{"formula": "orthorhombic ScSi", "sg": "Cmcm", "case": "scandium vacancy (V(Sc))", "xc": "RPBE + transition-state theory with r²SCAN vibrations", "remark": "the same calculation in r2SCAN missed its lab check on diffusion in compounds", "log10 of the defect's own diffusion coefficient in cm²/s at 300 °C (along c)": -19.7}
{"formula": "CH3CH(CH3)OH* → CH3CH(CH2)OH* + H* on Co(0001)", "xc": "RPBE//rev-vdW-DF2", "remark": "not checked against measurements", "reaction energy (each species adsorbed separately) [eV]": 0.54}
{"formula": "SnCl4 adsorbed on Si(100)-(2×1), with one H on each dimer atom", "case": "coverage 0.85 per nm², intact", "xc": "r²SCAN+rVV10", "remark": "at best metastable, as a reacted form is lower in r2SCAN+rVV10", "shortest nonbonded distance from adsorbate Sn to surface H [Å]": 3.02, "largest change in Sn-Cl bond length on adsorption [Å]": 0.006}
{"formula": "the reaction ZnI* → Zn* + I* on Mo(110)", "xc": "optB88-vdW//rev-vdW-DF2", "remark": "this method puts whole depositions too far uphill; a bond is so stretched that an adsorbate may be little more than its pieces", "reaction energy (each species adsorbed separately) [eV]": -0.25}
{"formula": "cubic AlNi", "sg": "Pm-3m", "case": "unsupported (111) film with a thickness of 1.07 nm, made, 13-atomic-layer slab with two Al-terminated surfaces", "xc": "DFT-r2SCAN", "relaxed interlayer spacing (layers 1 and 2 from the top) [Å]": 0.820, "relaxed interlayer spacing (layers 2 and 3 from the top) [Å]": 0.666, "relaxed interlayer spacing (layers 3 and 4 from the top) [Å]": 0.937}
{"formula": "rutile TiO2 with 2 Ga for Ti and 1 O vacancy in 8 formula units", "case": "lowest arrangement found, (001) film at -2% biaxial strain, space group P1, the ideal rutile cell's axes a ≤ b, single domain at 0 K and fixed strain", "xc": "DFT-PBEsol", "remark": "the same calculation in r2SCAN+rVV10 missed its lab check; functionals disagree on whether it's polar; the cell is polar, so this may be a frozen ferroelectric's response; undoped rutile TiO2 comes out much too soft", "lowest principal static permittivity": 54.9, "middle principal static permittivity": 77.7, "highest principal static permittivity": 124}
{"formula": "Au on S's site in free-standing monolayer 1T-HfS2", "xc": "rev-vdW-DF2", "most stable charge with Fermi level in mid gap [e]": 1}
{"formula": "monoclinic HfO2", "sg": "P21/c", "case": "F on O's site next to Si on Hf's site, in its lowest form at each charge", "xc": "DFT-HSE06", "remark": "the supercell may bias an open shell's anisotropy; not checked against measurements", "change in formation energy at a hydrostatic volume change of -1.5% (charge 0) [meV]": 30, "change in formation energy at -1% strain under uniaxial stress along [100] (charge 0) [meV]": 12}
{"formula": "a free-standing (111) film of 5 cation layers cut from cubic P-43m ZrO2", "case": "bare, held to its symmetry", "xc": "r²SCAN+rVV10", "remark": "not checked against measurements; keeps its phase only while its symmetry is held", "effective coordination number in cation layer 1 (counted from the face with the higher vacuum level)": 6.5, "effective coordination number in cation layer 2 (counted from the face with the higher vacuum level)": 7.3, "effective coordination number in cation layer 3 (counted from the face with the higher vacuum level)": 7.3, "effective coordination number in cation layer 4 (counted from the face with the higher vacuum level)": 7.4, "effective coordination number in cation layer 5 (counted from the face with the higher vacuum level)": 6.4}
{"formula": "YF3(010)", "case": "ligand transfer F* + Hhfac → hfac* + HF, which hands hfac to a top Y atom (originally bonded to 8 F), 1.66 nm² cell", "xc": "HSE06-D3(BJ)//r²SCAN+rVV10", "remark": "not checked against measurements", "adsorption energy before reaction (negative if bound) [eV]": -1.01, "reaction energy (from the separated reactants to the adsorbed products, before desorption) [eV]": -0.54, "reaction energy (from the separated reactants to the separated products, in the surface's lowest form found) [eV]": -0.22}
{"formula": "B–Mo pair (neutral atoms, isolated)", "case": "head-on approach along the lowest potential curve found, at the stated c.m. energy", "xc": "scalar-relativistic PBE0", "remark": "not checked against measurements", "distance of closest approach (at 1 eV) [Å]": 1.425, "distance of closest approach (at 3 eV) [Å]": 1.350, "distance of closest approach (at 10 eV) [Å]": 1.205, "distance of closest approach (at 30 eV) [Å]": 1.016, "distance of closest approach (at 100 eV) [Å]": 0.790, "distance of closest approach (at 300 eV) [Å]": 0.578}
{"formula": "single Au adatom on suspended graphene with one C vacancy, biaxially stretched by 2%", "xc": "RPBE on r²SCAN+rVV10 geometries", "remark": "not checked against measurements; leaving the opening costs more", "barrier to pass through the sheet from where it lands [eV]": 2.27}
{"formula": "TiN(100) (clean surface)", "case": "O atom (bonded to H and C, and to Ti of the surface; donating an H bond to O) of intact adsorbed acetylacetone (enol), coverage 0.86 × 10¹⁴ cm⁻²", "xc": "RPBE ΔSCF on r²SCAN+rVV10 geometries", "remark": "its lab check passed, but had no case like this", "core-level O 1s binding energy (from the Fermi level, calibrated to one measured line) [eV]": 532.68}
{"formula": "interstitial C at the asymmetric 35.4° grain boundary (1 -4 1)/(-11 -4 5) (Σ27) in fcc Rh", "case": "site ranked 1 of 129 from the most stable by a learned potential, 1.09 solute atoms per nm²", "xc": "RPBE", "remark": "not checked against measurements", "segregation energy from its most stable site in bulk Rh (negative if bound) [eV]": -0.98}
{"formula": "Rb–Re pair (neutral atoms, isolated)", "case": "lowest electronic state found, relative to the separated-atom limit", "xc": "scalar-relativistic r²SCAN", "remark": "not checked against measurements", "interaction energy (0.8 Å apart) [eV]": 583.6, "interaction energy (0.9 Å apart) [eV]": 362.4, "interaction energy (1 Å apart) [eV]": 228.5}
{"formula": "the (22-43) twin boundary in WC-type TaN", "xc": "RPBE", "remark": "not checked against measurements", "grain boundary energy [J/m²]": 2.839}
{"formula": "pair of bare Ru(0001) and, as its reference, amorphous Ta2O5 with 4.7 OH/nm²", "case": "initial uptake of tricarbonyl(trimethylenemethane)ruthenium after the inhibitor bis(dimethylamino)dimethylsilane (100 Pa; a full layer wherever it stays), precursor partial pressure 10 Pa", "xc": "transition-state theory on rev-vdW-DF2//r²SCAN+rVV10 (no better than guessing on published processes)", "remark": "this method missed its lab check on sticking probabilities; first steps on ideal surfaces, not a film's selectivity; one patch of a glass that a learned potential made; the slab has a lower form; this approach missed its lab check on selectivity; uptake on Ru(0001) may be too high", "log10 of the uptake rate on Ru(0001) over that on Ta2O5 (150 °C)": 10.0}
{"formula": "methyl-functionalized amorphous SiO2 (model of SiOCH) with 2.8 Si-CH3/nm² and 1.4 OH/nm²", "case": "reaction RuCpEt(CO)2 → Ru(C5H5)Et(CO)* + CO (RuCpEt(CO)2 = dicarbonyl(cyclopentadienyl)(ethyl)ruthenium) at a full inhibitor layer of bis(dimethylamino)dimethylsilane (bound by SiMe2(NMe2)2 + H* → SiC4H12N* + C2H7N; 0.7 per nm²), slab cell with a surface area of 1.45 nm²", "xc": "ωB97M-V//r²SCAN+rVV10", "remark": "not checked against measurements; from a constrained structure, not a true saddle; one patch of a glass that a learned potential made; the slab may have a lower form", "transition-state energy (relative to the separated reactants) [eV]": 1.86, "activation barrier (from the adsorbed state) [eV]": 2.61, "shift of the transition-state energy by the inhibitor (inhibited less uninhibited surface, each at its best site) [eV]": 0.47}
{"formula": "gas-phase dissociative electron attachment e⁻ + Si(nPr)Cl2 → SiCl2 + nPr⁻", "xc": "PBE0-D3(BJ)//ωB97X-D3(BJ)", "remark": "not checked against measurements", "thermochemical threshold energy at 0 K [eV]": 2.21}
{"formula": "the gas-phase reaction Zr(NEtMe)(OMe)3 → Zr(NHMe)(OMe)3 + C2H4", "xc": "transition-state theory on r²SCAN-D4//PBE0-D3(BJ)", "remark": "not checked against measurements", "log10 of the high-pressure rate constant in s⁻¹ (200 °C)": -15.9, "log10 of the high-pressure rate constant in s⁻¹ (300 °C)": -10.6, "log10 of the high-pressure rate constant in s⁻¹ (400 °C)": -6.9}
{"formula": "solid C8H18Cl4Si2 (SMILES CC(C)(C)[Si](Cl)(Cl)[Si](Cl)(Cl)C(C)(C)C)", "case": "P-1 phase, molecular solid, 1 formula unit in each primitive cell", "xc": "rev-vdW-DF2", "density [g/cm³]": 1.406, "lowest optical phonon wavenumber at Γ [cm-1]": 39}
{"formula": "HF on Ru(0001)", "xc": "rev-vdW-DF2", "remark": "this method missed its lab check on binding energies", "harmonic free energy of adsorption at 10 Pa (200 °C) [eV]": 0.72, "harmonic free energy of adsorption at 10 Pa (300 °C) [eV]": 0.90, "harmonic free energy of adsorption at 10 Pa (400 °C) [eV]": 1.09}
{"formula": "cubic AlSc", "sg": "Pm-3m", "xc": "DFT-r2SCAN", "lattice constant a [Å]": 3.372}
{"formula": "RuAl", "sg": "Pm-3m", "case": "free-standing 0.75 nm thick (100) film, 5 atomic layers, both faces Al-terminated, with 5.6 Cl atoms/nm² adsorbed in an ordered layer on the top face", "xc": "DFT-r2SCAN", "density of states at the Fermi level (per atom of the conductor) [states/(eV atom)]": 0.370}
{"formula": "β-Si3N4", "sg": "P63/m", "case": "Sb on N's site, on the N site with 3 Si neighbours at a mean 1.74 Å, net spin 0 μB at charge 0 and 1 μB at charge -1", "xc": "HISS + one-dimensional multiphonon theory with HSE06 coupling", "remark": "it has rearranged away from the named sites; one charge is never the lowest (negative U); the carrier changes its orbital on the way; from an extrapolated curve; near or past the s-wave limit, so it only shows fast capture; such values missed their lab check badly, and real capture can be far faster", "direct multiphonon capture cross-section at 300 K (electron capture at charge 0) [cm²]": 1.6e-14}
{"formula": "tetragonal Ru2MgSc3", "sg": "P4/mmm", "xc": "r²SCAN + SOC", "remark": "not checked against measurements", "product ρλ of resistivity and mean free path (constant mean free path, along a) [×10⁻¹⁶ Ω m²]": 12.9, "product ρλ of resistivity and mean free path (constant mean free path, along c) [×10⁻¹⁶ Ω m²]": 11.6, "product ρλ of resistivity and mean free path (constant mean free path, averaged over directions) [×10⁻¹⁶ Ω m²]": 12.4}
{"formula": "Ni on Te's site in free-standing monolayer 2H-MoTe2", "xc": "r²SCAN+rVV10 + SOC", "remark": "such values missed their lab check", "transition level above valence band (+1/0) [eV]": -0.23, "transition level below conduction band (+1/0) [eV]": 1.27, "transition level relative to the vacuum level (+1/0) [eV]": -5.18, "transition level above valence band (0/-1) [eV]": 0.86, "transition level below conduction band (0/-1) [eV]": 0.18, "transition level relative to the vacuum level (0/-1) [eV]": -4.08}
{"formula": "WBr6 → WBr5 + Br (gas phase)", "xc": "r²SCAN-D4//ωB97X-D3(BJ)", "remark": "not checked against measurements", "bond dissociation energy at 0 K [eV]": 1.71}
{"formula": "2H-WS2", "sg": "P6_3/mmc", "case": "erbium atom occupying a tungsten lattice site (Er(W))", "xc": "r²SCAN+rVV10 with HSE06 band edges", "remark": "the carriers may be the host's own; this method missed its lab check; 4f levels left out", "transition level above valence band (0/-1) [eV]": 0.13, "transition level below conduction band (0/-1) [eV]": 1.45, "transition level above valence band (-1/-2) [eV]": 0.98, "transition level below conduction band (-1/-2) [eV]": 0.60}
{"formula": "amorphous InGaZnO4 with a low mass density of 4.75 g cm⁻³", "case": "O atom (bonded to 1 In and 2 Ga at 1.84 to 2.32 Å), non-defective cell, melt-quench realization 4", "xc": "r²SCAN with semicore states", "remark": "such values missed their lab check; a learned potential made the glass", "quadrupole coupling C_Q of ¹⁷O [MHz]": 4.21}
{"formula": "a-ZrO2-coated a-Al2O3", "case": "Al atom (bonded to 5 O at 1.82 to 1.93 Å; 0.4 Å into the amorphous Al2O3 from the interface) in a stack", "xc": "DFT-HSE06", "remark": "one small model of the interface", "intrinsic-atomic-orbital (IAO) charge of Al (ground state) [e]": 1.27}
{"formula": "amorphous indium gallium zinc oxide with an atomic ratio of In:Ga:Zn = 2:1:2", "case": "O atom (bonded to 1 In, 1 Ga and 2 Zn; to 1 In, 1 Ga and 1 Zn without the defect; 2.96 Å from the defect) at interstitial H (charge -1; as H on metal; nearest metals Zn at 1.5 Å, Zn at 1.9 Å, Zn at 2.3 Å, In at 2.7 Å and Zn at 3.3 Å)", "xc": "LAK on r²SCAN geometries", "remark": "such values missed their lab check; a learned potential made the glass; usually not the lowest form at this charge; includes a lasting rearrangement of the glass", "quadrupole coupling C_Q of ¹⁷O [MHz]": 2.57}